Computed values

formula & space group & case & functional & remark & resistivity ρ at 300 K [uOhm cm] & expt. \\
\hline
TaTi4C5 & I4/m & - & DFT (PBEsol) & - & 14 & - \\
α-Ta2C & P-3m1 & - & DFT (PBEsol) & - & 15 & resistivity 49 μΩ cm (293 K) \\
Mg2YAg & F-43m & - & DFT (r2SCAN) & - & 23 & - \\
TiTaMoIr & F-43m & - & DFT (PBEsol) & - & 10 & - \\
YRhCuSi2 & I-4m2 & at the lattice parameters of YAuCuSi2 & DFT (r2SCAN) & - & 30 & - \\
Hf2Zr2CN3 & P4/mmm & at the lattice parameters of Hf2Nb2CN3 & DFT (PBEsol) & - & 10 & - \\
Hf3TiCN3 & I4mm & - & DFT (r2SCAN) & - & 21 & - \\
rock-salt ZrN & Fm-3m & -1.5% uniaxial strain along [111] & DFT (r2SCAN) & - & 14 & unstrained ZrN (Fm-3m): resistivity 20 μΩ cm (ceramic) \\
BaAgSi & P63/mmc & at the lattice parameters of BaCuSi & DFT (PBEsol) & - & 38 & - \\
MgZnSi & P-62m & - & DFT (r2SCAN) & - & 16 & - \\
Ca2CuAuN & P4/mmm & - & DFT (PBEsol) & doubtful & 16 & - \\
ordered Lu2CS0.5Se0.5 & P-6m2 & at the lattice parameters of Sc4C2SSe & DFT (PBEsol) & - & 28 & - \\
ZnNiP & F-43m & - & DFT (r2SCAN) & - & 20 & - \\
Pt2CdZn & Pmmm & on the lattice of Pt2AgZn & DFT (PBEsol) & - & 3 & - \\
PtCu & P4/mmm & on the lattice of PtPd & DFT (r2SCAN) & - & 11 & - \\
NbRuC & P3m1 & - & DFT (PBEsol) & doubtful & 60 & - \\
LaPtGe & P63/mmc & - & DFT (PBEsol) & doubtful & 105 & - \\
YHfPt4Si2 & P-6m2 & - & DFT (PBEsol) & - & 12 & - \\
HfZr2 & P-6m2 & - & DFT (r2SCAN) & - & 47 & - \\
Ta2AuAl & I4/mmm & - & DFT (PBEsol) & - & 14 & - \\
Mo2GaC & P63/mmc & at the lattice parameters of Hf2GaC & DFT (r2SCAN) & doubtful & 102 & - \\
HfAl7 & Fm-3m & on the lattice of HfGa7 & DFT (PBEsol) & - & 18 & - \\
CaZrGa & P4/nmm & - & DFT (r2SCAN) & - & 55 & - \\
Y2In2Se & R-3m & - & DFT (r2SCAN) & - & 37 & - \\
TaTi2W3 & Amm2 & - & DFT (PBEsol) & - & 23 & - \\
Zn7Rh2 & P-31m & - & DFT (PBEsol) & - & 23 & - \\
Pd3In & Pmm2 & - & DFT (PBEsol) & - & 13 & - \\
Y3AlO & Pm-3m & - & DFT (PBEsol) & - & 24 & - \\
Zr4AuGaN2 & P-6m2 & - & DFT (r2SCAN) & - & 40 & - \\
Ta & Im-3m & +2% uniaxial strain along [001], other dimensions held & DFT (r2SCAN) & - & 16 & unstrained Ta (bcc, Im-3m): resistivity 13 μΩ cm (bulk) \\
LaCaSi4 & I-4m2 & - & DFT (PBEsol) & - & 31 & - \\
V2Ta & P-3m1 & - & DFT (PBEsol) & - & 36 & - \\